Calculated properties

HSE06 on r2SCAN geometries predicts that an O atom (bonded to 2 In, 1 Ga and 1 Zn; 2.74 Å from the defect) at interstitial H (charge +1; as a hydroxyl; nearest metals In at 2.5 Å, Zn at 2.5 Å, Zn at 2.5 Å, Ga at 2.9 Å and In at 3.2 Å) in amorphous In-Ga-Zn oxide (In:Ga:Zn = 1:1:2) (remark: such values missed their lab check; a learned potential made the glass) has a quadrupole coupling C_Q of ¹⁷O of -3.72 MHz. LAK on r2SCAN geometries predicts that an O atom (bonded to 1 In, 1 Ga and 1 Zn; 3.82 Å from the defect) at interstitial H (charge +1; as a hydroxyl; nearest metals Zn at 2.4 Å, In at 2.5 Å, In at 2.7 Å, In at 2.7 Å and Zn at 3.6 Å) in low-density amorphous InGaZnO4 (5.24 g/cm³) (remark: such values missed their lab check; a learned potential made the glass) has a quadrupole coupling C_Q of ¹⁷O of 3.68 MHz. r2SCAN predicts that an O atom (bonded to 1 Ga and 3 Zn; 3.17 Å from the defect) at interstitial H (charge -1; as H on metal; nearest metals Zn at 1.7 Å, In at 2.0 Å, Zn at 2.4 Å, Zn at 3.1 Å and Ga at 3.3 Å) in amorphous InGaZnO_x (In/Ga/Zn molar ratio 1/1/4) (remark: such values missed their lab check; a learned potential made the glass; usually not the lowest form at this charge) has a quadrupole coupling C_Q of ¹⁷O of 2.36 MHz and a field-gradient asymmetry η of 0.44. r2SCAN predicts that an O atom (bonded to 2 In and 2 Zn; 3.99 Å from the defect) at interstitial H (charge +1; as a hydroxyl; nearest metals In at 2.6 Å, In at 2.7 Å, In at 2.7 Å, Zn at 2.9 Å and Ga at 3.0 Å) in amorphous InGaZnO_x (In/Ga/Zn molar ratio 3/1/2) (remark: such values missed their lab check; a learned potential made the glass; the structure isn't a minimum in HSE06) has a quadrupole coupling C_Q of ¹⁷O of -2.23 MHz and a field-gradient asymmetry η of 0.78. HSE06 on r2SCAN geometries gives an O atom (bonded to 3 Ga; 2.56 Å from the defect) at an O vacancy holding two H (charge +2; as one H on metal and a hydroxyl; the missing O was bonded to 3 Ga; nearest metals Ga at 1.8 Å, Ga at 1.9 Å, Ga at 2.2 Å, Ga at 2.8 Å and Ga at 2.9 Å) in Ga2O3 in the amorphous state (remark: such values missed their lab check; a learned potential made the glass) a quadrupole coupling C_Q of ¹⁷O of 4.73 MHz. HSE06 on r2SCAN geometries predicts that an O atom (bonded to 2 In and 1 Ga; 3.77 Å from the defect) at an O vacancy (charge 0; the missing O was bonded to 1 In and 2 Ga; nearest metals Ga at 1.6 Å, In at 2.2 Å, Ga at 3.1 Å, Ga at 3.7 Å and In at 3.8 Å) in amorphous InGaO_x (In/Ga = 1/1) (remark: such values missed their lab check; a learned potential made the glass) has a quadrupole coupling C_Q of ¹⁷O of 5.06 MHz. r2SCAN predicts that an O atom (bonded to 3 In and 1 Ga; 3.16 Å from the defect) at an O vacancy (charge +2; the missing O was bonded to 2 In and 1 Ga; nearest metals Ga at 1.9 Å, In at 2.2 Å, In at 2.2 Å, In at 3.4 Å and In at 3.8 Å) in amorphous InGaZnO_x (In/Ga/Zn molar ratio 3/1/1) (remark: such values missed their lab check; a learned potential made the glass; includes a lasting rearrangement of the glass) has a quadrupole coupling C_Q of ¹⁷O of -1.59 MHz and a field-gradient asymmetry η of 0.66. LAK on r2SCAN geometries predicts that an O atom (bonded to 1 In and 2 Ga; 2.89 Å from the defect) at an O vacancy (charge +2; the missing O was bonded to 3 In and 1 Zn; nearest metals In at 2.2 Å, In at 2.2 Å, In at 2.4 Å, Zn at 2.9 Å and In at 3.6 Å) in amorphous InGaZnO_x (In/Ga/Zn molar ratio 2/1/1) (remark: such values missed their lab check; a learned potential made the glass; includes a lasting rearrangement of the glass) has a quadrupole coupling C_Q of ¹⁷O of 4.37 MHz. LAK on r2SCAN geometries predicts that an O atom (bonded to 1 In and 3 Zn; 3.36 Å from the defect) at an O vacancy (charge 0; the missing O was bonded to 1 In and 3 Zn; nearest metals Zn at 1.8 Å, Zn at 1.8 Å, Zn at 1.8 Å, In at 2.2 Å and Zn at 3.1 Å) in amorphous InZnO_x (In/Zn = 1/3) (remark: such values missed their lab check; a learned potential made the glass; includes a lasting rearrangement of the glass; the sign means little, as η is near 1) has a quadrupole coupling C_Q of ¹⁷O of 1.53 MHz. LAK on r2SCAN geometries predicts that an O atom (neighbours Ga at 1.87 Å (which has 4 O), Ga at 1.88 Å (4 O), Zn at 2.07 Å (4 O); 3.44 Å from the defect) at interstitial H (charge -1; as H on metal; nearest metals Zn at 1.6 Å, Ga at 2.4 Å, Zn at 2.8 Å, Zn at 2.9 Å and Zn at 3.0 Å) in amorphous In-Ga-Zn oxide (In:Ga:Zn = 1:3:6) (remark: such values missed their lab check; a learned potential made the glass; usually not the lowest form at this charge) has a quadrupole coupling C_Q of ¹⁷O of 3.43 MHz and a field-gradient asymmetry η of 0.49. r2SCAN gives an O atom (bonded to 1 In and 3 Zn; 3.10 Å from the defect) at an O vacancy holding one H (charge +1; as H on metal; the missing O was bonded to 1 In and 3 Zn; nearest metals Zn at 1.9 Å, Zn at 2.0 Å, Zn at 2.2 Å, In at 2.4 Å and Zn at 3.0 Å) in amorphous In-Zn oxide (In:Zn = 1:1) (remark: such values missed their lab check; a learned potential made the glass) a quadrupole coupling C_Q of ¹⁷O of 2.38 MHz and a field-gradient asymmetry η of 0.02. r2SCAN predicts that an O atom (bonded to 3 In and 1 Zn; 3.76 Å from the defect) at an O vacancy (charge +2; the missing O was bonded to 3 In and 1 Zn; nearest metals In at 2.1 Å, In at 2.2 Å, Zn at 2.3 Å, In at 2.7 Å and Zn at 3.2 Å) in amorphous InZnO_x (In/Zn = 2/1) (remark: such values missed their lab check; a learned potential made the glass; includes a lasting rearrangement of the glass; the sign means little, as η is near 1) has a quadrupole coupling C_Q of ¹⁷O of 2.03 MHz and a field-gradient asymmetry η of 0.92. LAK on r2SCAN geometries gives an O atom (bonded to 2 Ga and 1 Zn; 2.89 Å from the defect) at interstitial H (charge +1; as a hydroxyl; nearest metals Ga at 2.4 Å, Ga at 2.4 Å, Zn at 2.4 Å, Ga at 2.7 Å and Zn at 2.8 Å) in amorphous InGaZnO_x (In/Ga/Zn molar ratio 1/2/1) (remark: such values missed their lab check; a learned potential made the glass) a quadrupole coupling C_Q of ¹⁷O of 3.98 MHz. HSE06 on r2SCAN geometries gives an O atom (bonded to 4 Zn at 1.92 to 2.18 Å) in amorphous GaZnO_x (Ga/Zn = 1/5) (undefected host, quenched structure no. 2) (remark: such values missed their lab check; a learned potential made the glass) a quadrupole coupling C_Q of ¹⁷O of -1.86 MHz. HSE06 on r2SCAN geometries gives an O atom (bonded to 4 Ga; to 3 Ga without the defect; 3.11 Å from the defect) at an O vacancy holding one H (charge -1; as H on metal; the missing O was bonded to 3 Ga; nearest metals Ga at 2.1 Å, Ga at 2.2 Å, Ga at 2.3 Å, Ga at 3.1 Å and Ga at 3.7 Å) in amorphous InGaO_x (In/Ga = 1/5) (remark: such values missed their lab check; a learned potential made the glass; metals trap two of the electrons, and in HSE06 such forms are almost never as stable as charge +1; includes a lasting rearrangement of the glass) a quadrupole coupling C_Q of ¹⁷O of 2.88 MHz. HSE06 on r2SCAN geometries gives an O atom (bonded to 2 In and 1 Ga; 3.05 Å from the defect) at interstitial H (charge -1; as a hydroxyl; nearest metals Ga at 2.3 Å, In at 2.4 Å, In at 2.4 Å, Zn at 2.5 Å and Ga at 2.5 Å) in amorphous InGaZnO_x (In/Ga/Zn molar ratio 2/2/1) (remark: such values missed their lab check; a learned potential made the glass; it may ionize in a larger cell; metals trap two of the electrons, and in HSE06 such forms are almost never as stable as charge +1) a quadrupole coupling C_Q of ¹⁷O of 3.61 MHz. r2SCAN gives an O atom (bonded to 3 In; 2.71 Å from the defect) at an O vacancy holding two H (charge 0; as two H on metals; the missing O was bonded to 1 In and 2 Ga; nearest metals Ga at 1.9 Å, Ga at 2.0 Å, In at 2.3 Å, In at 3.2 Å and Ga at 3.2 Å) in amorphous InGaO_x (In/Ga = 3/1) (remark: such values missed their lab check; a learned potential made the glass) a quadrupole coupling C_Q of ¹⁷O of 5.72 MHz and a field-gradient asymmetry η of 0.65. HSE06 on r2SCAN geometries predicts that an O atom (bonded to 2 Ga and 1 Zn; 3.68 Å from the defect) at an O vacancy holding two H (charge 0; as two H on metals; the missing O was bonded to 4 In; nearest metals In at 2.1 Å, In at 2.2 Å, In at 2.6 Å, In at 2.6 Å and In at 3.3 Å) in amorphous InGaZnO_x (In/Ga/Zn molar ratio 4/2/3) (remark: such values missed their lab check; a learned potential made the glass) has a quadrupole coupling C_Q of ¹⁷O of 6.01 MHz. LAK on r2SCAN geometries predicts that an O atom (bonded to 1 In and 3 Zn; 3.30 Å from the defect) at interstitial H (charge +1; as a hydroxyl; nearest metals Zn at 2.3 Å, In at 2.6 Å, In at 2.8 Å, In at 2.9 Å and Zn at 3.2 Å) in amorphous InZnO_x (In/Zn = 1/2) (remark: such values missed their lab check; a learned potential made the glass) has a quadrupole coupling C_Q of ¹⁷O of 2.03 MHz. LAK on r2SCAN geometries predicts that an O atom (bonded to 3 In and 1 Ga; 3.42 Å from the defect) at an O vacancy (charge +2; the missing O was bonded to 2 In and 2 Zn; nearest metals Zn at 1.9 Å, In at 2.2 Å, In at 2.3 Å, Zn at 2.6 Å and Ga at 3.2 Å) in amorphous InGaZnO_x (In/Ga/Zn molar ratio 5/1/6) (remark: such values missed their lab check; a learned potential made the glass; the sign means little, as η is near 1) has a quadrupole coupling C_Q of ¹⁷O of -1.66 MHz. r2SCAN gives an O atom (bonded to 3 In and 1 Zn; 3.13 Å from the defect) at an O vacancy holding one H (charge -1; as H on metal; the missing O was bonded to 3 In and 1 Zn; nearest metals In at 1.7 Å, In at 2.0 Å, In at 2.3 Å, In at 3.5 Å and In at 3.9 Å) in amorphous InGaZnO_x (In/Ga/Zn molar ratio 10/1/1) (remark: such values missed their lab check; a learned potential made the glass; it may ionize in a larger cell; metals trap two of the electrons, and in HSE06 such forms are almost never as stable as charge +1; the sign means little, as η is near 1) a quadrupole coupling C_Q of ¹⁷O of -2.30 MHz and a field-gradient asymmetry η of 0.99. HSE06 on r2SCAN geometries gives an O atom (bonded to 1 In and 2 Ga at 1.79 to 2.18 Å) in amorphous InGaZnO_x (In/Ga/Zn molar ratio 1/4/1) (undefected host, quenched structure no. 2) (remark: such values missed their lab check; a learned potential made the glass) a quadrupole coupling C_Q of ¹⁷O of 5.25 MHz. r2SCAN predicts that an O atom (neighbours Ga at 1.81 Å (which has 4 O), Zn at 1.93 Å (4 O), Zn at 1.95 Å (4 O); 3.37 Å from the defect) at an O vacancy holding one H (charge -1; as H on metal; the missing O was bonded to 2 Ga and 1 Zn; nearest metals Zn at 1.6 Å, Ga at 1.8 Å, Zn at 3.0 Å, Ga at 3.2 Å and Zn at 3.3 Å) in amorphous GaZnO_x (Ga/Zn = 1/2) (remark: such values missed their lab check; a learned potential made the glass; metals trap two of the electrons, and in HSE06 such forms are almost never as stable as charge +1) has a quadrupole coupling C_Q of ¹⁷O of 5.71 MHz and a field-gradient asymmetry η of 0.23. LAK on r2SCAN geometries gives an O atom (bonded to 1 In, 1 Ga and 1 Zn; to 2 In, 1 Ga and 1 Zn without the defect; 2.78 Å from the defect) at an O vacancy (charge +2; the missing O was bonded to 1 In and 3 Zn; nearest metals Zn at 1.8 Å, Zn at 2.7 Å, In at 3.1 Å, Zn at 3.5 Å and Ga at 3.6 Å) in amorphous InGaZnO_x (In/Ga/Zn molar ratio 2/1/2) (remark: such values missed their lab check; a learned potential made the glass; includes a lasting rearrangement of the glass) a quadrupole coupling C_Q of ¹⁷O of 2.23 MHz.